Calculations on rhombohedral Au2PtPd2 (space group R-3m, rhombohedral) with r2SCAN yield a number of 4d electrons per palladium atom in filled states of 9.3, a normalized first moment of the occupied Pd 4d projected density of states about E_F of -2.39 eV, a number of 5d electrons per platinum atom in filled states of 8.9, a normalized first moment of the occupied Pt 5d projected density of states about E_F of -3.06 eV, a number of 5d electrons per gold atom in filled states of 9.7 and a normalized first moment of the occupied Au 5d projected density of states about E_F of -4.22 eV. Calculations on rhombohedral InCu3Sc4 (space group R-3m, rhombohedral) with r2SCAN yield a number of 3d electrons per scandium atom in filled states of 1.9, a normalized first moment of the occupied Sc 3d projected density of states about E_F of -1.82 eV, a number of 3d electrons per copper atom in filled states of 9.7, a normalized first moment of the occupied Cu 3d projected density of states about E_F of -3.26 eV, a number of 5s electrons per indium atom in filled states of 1.3 and a normalized first moment of the occupied In 5s projected density of states about E_F of -6.12 eV. Calculations on monoclinic In3Mg8 (space group C2/m, monoclinic) with r2SCAN yield a number of 5s electrons per indium atom in filled states of 1.7, a normalized first moment of the occupied In 5s projected density of states about E_F of -5.61 eV, a number of 5p electrons per indium atom in filled states of 3.5 and a normalized first moment of the occupied In 5p projected density of states about E_F of -2.66 eV. With r²SCAN+rVV10, we obtain for triclinic SnThLi2Cl8 (space group P-1, triclinic) a number of 6d electrons per thorium atom in filled states of 2.0, a number of 5f electrons per thorium atom in filled states of 0.6, a DOS-weighted average of E − E_VBM over occupied Th 5f states of -2.21 eV, a number of 5s electrons per tin atom in filled states of 2.0, a DOS-weighted average of E − E_VBM over occupied Sn 5s states of -4.32 eV and a number of 5p electrons per tin atom in filled states of 1.2. With r2SCAN, we obtain for Ba(AsF6)F (space group P-1) a number of 2p electrons per fluorine atom in filled states of 5.6 and a DOS-weighted average of E − E_VBM over occupied F 2p states of -3.06 eV. With r2SCAN, we obtain for rhombohedral HfScPTe (space group R3m, rhombohedral) a number of 3d electrons per scandium atom in filled states of 2.0, a normalized first moment of the occupied Sc 3d projected density of states about E_F of -2.66 eV, a number of 5d electrons per hafnium atom in filled states of 3.2, a number of 3p electrons per phosphorus atom in filled states of 3.9, a normalized first moment of the occupied P 3p projected density of states about E_F of -4.28 eV and a number of 5s electrons per tellurium atom in filled states of 1.7. With r2SCAN, we obtain for BiCmS3 (space group Pnma) a number of 3p electrons per sulfur atom in filled states of 4.6 and a DOS-weighted average of E − E_VBM over occupied S 3p states of -2.18 eV. Calculations on orthorhombic Ta2YN4 (space group Cmcm, orthorhombic) with r2SCAN yield a number of 4d electrons per yttrium atom in filled states of 1.4, a normalized first moment of the occupied Y 4d projected density of states about E_F of -4.79 eV, a number of 5d electrons per tantalum atom in filled states of 2.8, a normalized first moment of the occupied Ta 5d projected density of states about E_F of -5.40 eV, a number of 2p electrons per nitrogen atom in filled states of 4.1 and a normalized first moment of the occupied N 2p projected density of states about E_F of -4.83 eV. Calculations on Hf2Eu2O7 pyrochlore with r2SCAN yield a number of 5d electrons per europium atom in filled states of 1.1, a DOS-weighted average of E − E_VBM over occupied Eu 5d states of -2.95 eV, a number of 4f electrons per europium atom in filled states of 6.2, a DOS-weighted average of E − E_VBM over occupied Eu 4f states of -1.04 eV, a number of 5d electrons per hafnium atom in filled states of 1.7 and a DOS-weighted average of E − E_VBM over occupied Hf 5d states of -3.39 eV. Calculations on orthorhombic GaMg2 (space group Cmcm, orthorhombic) with r2SCAN yield a number of 4s electrons per gallium atom in filled states of 1.7, a normalized first moment of the occupied Ga 4s projected density of states about E_F of -6.14 eV, a number of 4p electrons per gallium atom in filled states of 3.3 and a normalized first moment of the occupied Ga 4p projected density of states about E_F of -2.76 eV. With r²SCAN+rVV10, we obtain for monoclinic ZrIn2Br6 (space group P2_1/c, monoclinic) a number of 5s electrons per indium atom in filled states of 2.0, a DOS-weighted average of E − E_VBM over occupied In 5s states of -2.21 eV, a number of 5p electrons per indium atom in filled states of 0.8, a number of 4d electrons per zirconium atom in filled states of 2.5, a number of 4p electrons per bromine atom in filled states of 5.3 and a DOS-weighted average of E − E_VBM over occupied Br 4p states of -2.44 eV. With r2SCAN, we obtain for Na6MgO4 (space group P63mc) a number of 2p electrons per oxygen atom in filled states of 5.4 and a DOS-weighted average of E − E_VBM over occupied O 2p states of -0.71 eV. Calculations on monoclinic SnHgAg2Te3S (space group Cm, monoclinic) with r²SCAN+rVV10 yield a number of 4d electrons per silver atom in filled states of 9.9, a DOS-weighted average of E − E_VBM over occupied Ag 4d states of -3.87 eV, a number of 5d electrons per mercury atom in filled states of 10, a DOS-weighted average of E − E_VBM over occupied Hg 5d states of -7.07 eV, a number of 5s electrons per tin atom in filled states of 1.4 and a DOS-weighted average of E − E_VBM over occupied Sn 5s states of -8.30 eV. Calculations on Pt2MnSi (space group Cmcm) with r2SCAN yield a number of 5d electrons per platinum atom in filled states of 9.0, a normalized first moment of the occupied Pt 5d projected density of states about E_F of -4.16 eV, a number of 3d electrons per manganese atom in filled states of 5.5, a normalized first moment of the occupied Mn 3d projected density of states about E_F of -3.28 eV, a number of 3p electrons per silicon atom in filled states of 2.9 and a normalized first moment of the occupied Si 3p projected density of states about E_F of -5.27 eV. With r²SCAN+rVV10, we obtain for tetragonal Ag2Na3Br5 (space group I4/mmm, tetragonal) a number of 4d electrons per silver atom in filled states of 9.9, a DOS-weighted average of E − E_VBM over occupied Ag 4d states of -2.43 eV, a number of 4p electrons per bromine atom in filled states of 5.7 and a DOS-weighted average of E − E_VBM over occupied Br 4p states of -2.65 eV. With r²SCAN+U, we obtain for tetragonal Cr2ScCaO8 (space group I-4m2, tetragonal) a number of 3d electrons per scandium atom in filled states of 1.1, a normalized first moment of the occupied Sc 3d projected density of states about E_F of -4.68 eV, a number of 3d electrons per chromium atom in filled states of 3.9, a normalized first moment of the occupied Cr 3d projected density of states about E_F of -5.63 eV, a number of 2p electrons per oxygen atom in filled states of 4.8 and a normalized first moment of the occupied O 2p projected density of states about E_F of -4.25 eV.